Calculated properties

## Sr2GeMnO6 in P-3m1
PBEsol results
remark: not the ground state; doubtful
mean electron mass: 1.74 electron masses

## BaCaHf2O6 in Amm2
PBEsol+U results
mean electron mass: 0.70 electron masses

## Ba2TiPbO6 in Amm2
PBE results
mean electron mass: 0.51 electron masses

## tetragonal NaLuSSe in I4₁md, no. 109, +1% uniaxial strain along [110]
PBE results
mean electron mass: 0.38 electron masses

## rhombohedral BiSbSTe₂ in R3m, no. 160, +2.4% biaxial strain in the (0001) plane
LDA results
mean electron mass: 0.32 electron masses

## orthorhombic ordered Si₀.₂₅Ge₀.₇₅O₂ in Immm, no. 71
MS2 results
mean electron mass: 0.27 electron masses

## rhombohedral NbTaLi₂O₆ in R3, no. 146, -1% uniaxial strain along [0001]
PBEsol results
remark: doubtful
mean electron mass: 1.23 electron masses

## MgZnO2 in C2/m, on the lattice of MgMnO2
r²SCAN+rVV10 results
mean electron mass: 0.28 electron masses

## InAl5P2As4 in Pmm2, -2.4% biaxial strain in the (010) plane
PBEsol results
mean electron mass: 0.38 electron masses

## trigonal GeBi₃SbTe₇ in P3m1, no. 156
LDA results
mean electron mass: 0.11 electron masses

## LaGe2TaO8 in I-4m2
PBE results
mean electron mass: 0.43 electron masses

## orthorhombic TiHfSn₂O₆ in Amm2, no. 38, on the lattice of Pb2HfTiO6
PBEsol results
mean electron mass: 0.97 electron masses

## BaCaF4 in R-3m
PBE results
mean electron mass: 0.51 electron masses

## rhombohedral ordered Sn₀.₂Si₀.₈C in R3m, no. 160
GFN1-xTB (tight binding) results
mean electron mass: 0.60 electron masses

## trigonal ZnCdMgS₃ in P3m1, no. 156, +2.4% biaxial strain in the (0001) plane
r²SCAN+D3(BJ) results
mean electron mass: 0.20 electron masses

## tetragonal HfGa₂BaO₆ in I4̄2m, no. 121
PBEsol results
mean electron mass: 0.40 electron masses

## monoclinic GaZn₂AgO₄ in P2/m, no. 10
PBEsol results
mean electron mass: 0.42 electron masses

## K3GaF6 in Fm-3m
PBEsol results
mean electron mass: 0.56 electron masses

## monoclinic ordered Si₂.₅Ge₀.₅N₄ in Cc, no. 9, +2.25% shear strain between [001] and [010]
AM05 results
mean electron mass: 0.53 electron masses

## ScNbO4 in P-4m2, at 6 GPa
GLLB-SC results
remark: doubtful
mean electron mass: 0.93 electron masses

## monoclinic ordered Hf₀.₂₅Ti₀.₇₅O₂ in Cm, no. 8, +2% biaxial strain in the (100) plane
PBEsol results
mean electron mass: 0.66 electron masses

## θ-aluminium oxide, -2% biaxial strain in the (001) plane
PBEsol results
mean electron mass: 0.39 electron masses

## orthorhombic Ti₂N₂O in Cmc2₁, no. 36, -1% uniaxial strain along [100]
LDA+U results
remark: doubtful: the k-points may have missed a band edge, or a crossing of bands
mean electron mass: 0.86 electron masses

## CdZn4S5 in R3m, -1% uniaxial strain along [0001]
PBEsol results
mean electron mass: 0.16 electron masses

## LaScAlBiO6 in Pm
optB86b-vdW results
mean electron mass: 1.01 electron masses

## corundum-type chromic oxide, +1% biaxial strain in the (10-10) plane
r2SCAN results
remark: doubtful
mean electron mass: 2.40 electron masses

## monoclinic ordered In₀.₈₇₅Al₀.₁₂₅N in Pm, no. 6
r2SCAN results
mean electron mass: 0.05 electron masses

## orthorhombic TiHfSr₂O₆ in Pmm2, no. 25
PBEsol results
remark: doubtful
mean electron mass: 1.64 electron masses

## SnZnTe2 in Pmn21
PBE results
mean electron mass: 0.14 electron masses

## cubic ordered Al₀.₂₅Ga₀.₇₅N in P4̄3m, no. 215, on the lattice of Sc3AlN4
WC results
mean electron mass: 0.11 electron masses

## monoclinic CuAgNaF₄ in Pc, no. 7
PBEsol+U results
remark: doubtful
mean electron mass: 2.92 electron masses

## ScInO3 in R-3c
r2SCAN results
mean electron mass: 0.37 electron masses